Within PBEsol+SOC, Ba2CoCuN2 (Pmmm) is found to have a net moment of 0.00 μB per atom.
PdCrSe<sub>4</sub> (P2/m) (ferromagnetic (010) planes stacked antiferromagnetically) was studied in r2SCAN+rVV10, where its net moment equals 0.00 μB per atom.
Ni<sub>5</sub>LiP (P4/mmm) (ε_[110] = +1.5%, uniaxial) was studied in r²SCAN, where its net moment equals 0.17 μB per atom.
Within HSE, Eu<sub>3</sub>TiPt<sub>4</sub> (P4/mmm) is found to have a net moment of 2.63 μB per atom.